First-principles data

Crystal	System	Theory	Remark	Result
amorphous In-Zn mixed oxide with a molar In-to-Zn ratio of 1:1	Zn atom (bonded to 4 O; 3.87 Å from the defect) at interstitial H (charge +1; as a hydroxyl; nearest metals Zn at 2.4 Å, In at 2.5 Å, Zn at 2.6 Å, In at 2.7 Å and Zn at 2.7 Å)	HSE06 on r2SCAN geometries	such values missed their lab check; a learned potential made the glass; includes a lasting rearrangement of the glass	C_Q(⁶⁷Zn) -13.6 MHz
amorphous multicomponent oxide with In, Ga and Zn cations in a mole ratio of 1:3:6	Zn atom (bonded to 4 O; 2.66 Å from the defect) at interstitial H (charge -1; as a hydroxyl; nearest metals Zn at 2.4 Å, Zn at 2.4 Å, Zn at 2.6 Å, Zn at 2.7 Å and In at 2.7 Å)	r²SCAN	such values missed their lab check; a learned potential made the glass; it may ionize in a larger cell; metals trap two of the electrons, and in HSE06 such forms are almost never as stable as charge +1	C_Q(⁶⁷Zn) 19.1 MHz; η (EFG) 0.59
amorphous Ga-Zn mixed oxide with a molar Ga-to-Zn ratio of 2:1	Zn atom (bonded to 4 O; 3.39 Å from the defect) at an O vacancy holding two H (charge +2; as one H on metal and a hydroxyl; the missing O was bonded to 3 Ga; nearest metals Ga at 1.6 Å, Ga at 2.0 Å, Ga at 2.7 Å, Ga at 3.4 Å and Ga at 3.4 Å)	r²SCAN	such values missed their lab check; a learned potential made the glass; includes a lasting rearrangement of the glass	C_Q(⁶⁷Zn) -15.8 MHz; η (EFG) 0.23
InGaZnO4 in a low-density amorphous state at 5.53 g/cm³	Zn atom (bonded to 4 O; 3.49 Å from the defect) at an O vacancy holding one H (charge +1; as H on metal; the missing O was bonded to 2 In, 1 Ga and 1 Zn; nearest metals Ga at 1.7 Å, Zn at 2.0 Å, In at 2.6 Å, In at 2.9 Å and Ga at 3.2 Å)	r²SCAN	such values missed their lab check; a learned potential made the glass	C_Q(⁶⁷Zn) 22.3 MHz; η (EFG) 0.86
amorphous multicomponent oxide with In, Ga and Zn cations in a mole ratio of 1:1:4	Zn atom (bonded to 4 O; 3.89 Å from the defect) (the lower in coupling of 2 such) at an O vacancy holding one H (charge -1; as H on metal; the missing O was bonded to 1 In and 3 Zn; nearest metals Ga at 1.5 Å, In at 1.8 Å, Zn at 2.5 Å, Zn at 2.6 Å and Zn at 3.3 Å)	HSE06 on r2SCAN geometries	such values missed their lab check; a learned potential made the glass; metals trap two of the electrons, and in HSE06 such forms are almost never as stable as charge +1	C_Q(⁶⁷Zn) -23.6 MHz
amorphous multicomponent oxide with In, Ga and Zn cations in a mole ratio of 3:2:1	Zn atom (bonded to 4 O; 3.52 Å from the defect) at an O vacancy holding one H (charge -1; as H on metal; the missing O was bonded to 3 In and 1 Ga; nearest metals Ga at 2.0 Å, In at 2.3 Å, In at 2.3 Å, In at 2.8 Å and Zn at 3.5 Å)	LAK on r2SCAN geometries	such values missed their lab check; a learned potential made the glass; it may ionize in a larger cell; metals trap two of the electrons, and in HSE06 such forms are almost never as stable as charge +1; includes a lasting rearrangement of the glass; the sign means little, as η is near 1	C_Q(⁶⁷Zn) 20.3 MHz
amorphous multicomponent oxide with In, Ga and Zn cations in a mole ratio of 5:1:3	Zn atom (bonded to 4 O; 3.74 Å from the defect) at an O vacancy holding two H (charge 0; as two H on metals; the missing O was bonded to 3 In and 1 Ga; nearest metals Ga at 1.9 Å, In at 2.3 Å, In at 2.3 Å, In at 2.4 Å and In at 3.5 Å)	r²SCAN	such values missed their lab check; a learned potential made the glass; the sign means little, as η is near 1	C_Q(⁶⁷Zn) 15.5 MHz; η (EFG) 0.91
amorphous Ga-Zn mixed oxide with a molar Ga-to-Zn ratio of 1:5	Zn atom (bonded to 4 O at 1.96 to 2.02 Å), defect-free, quenched sample 2	HSE06 on r2SCAN geometries	such values missed their lab check; a learned potential made the glass	C_Q(⁶⁷Zn) -14.6 MHz
amorphous multicomponent oxide with In, Ga and Zn cations in a mole ratio of 1:3:2	Zn atom (neighbours O at 2.01, 2.01, 2.09, 2.10 and 2.21 Å; nearest metal Ga at 2.88 Å; 2.74 Å from the defect) at an O vacancy (charge +2; the missing O was bonded to 2 In and 1 Zn; nearest metals In at 2.2 Å, In at 2.5 Å, Zn at 2.7 Å, Ga at 3.4 Å and Ga at 3.5 Å)	LAK on r2SCAN geometries	such values missed their lab check; a learned potential made the glass; includes a lasting rearrangement of the glass	C_Q(⁶⁷Zn) 30.4 MHz; η (EFG) 0.07
amorphous In-Ga-Zn oxide (In:Ga:Zn = 5:1:6)	Zn atom (bonded to 4 O; 3.35 Å from the defect) at an O vacancy (charge 0; the missing O was bonded to 1 In, 1 Ga and 1 Zn; nearest metals Zn at 1.5 Å, Ga at 1.7 Å, In at 2.7 Å, Zn at 3.2 Å and Zn at 3.4 Å)	LAK on r2SCAN geometries	such values missed their lab check; a learned potential made the glass; it may ionize in a larger cell	C_Q(⁶⁷Zn) 22.3 MHz
amorphous multicomponent oxide with In, Ga and Zn cations in a mole ratio of 4:1:1	Zn atom (bonded to 4 O at 1.96 to 2.10 Å), defect-free, quenched sample 2	r²SCAN	such values missed their lab check; a learned potential made the glass	C_Q(⁶⁷Zn) 46.8 MHz; η (EFG) 0.20
amorphous multicomponent oxide with In, Ga and Zn cations in a mole ratio of 1:1:2	Zn atom (bonded to 4 O; 3.22 Å from the defect) at an O vacancy holding one H (charge +1; as H on metal; the missing O was bonded to 2 In and 2 Zn; nearest metals In at 1.9 Å, Zn at 2.5 Å, In at 2.6 Å, Zn at 3.0 Å and Zn at 3.4 Å)	LAK on r2SCAN geometries	such values missed their lab check; a learned potential made the glass	C_Q(⁶⁷Zn) 28.4 MHz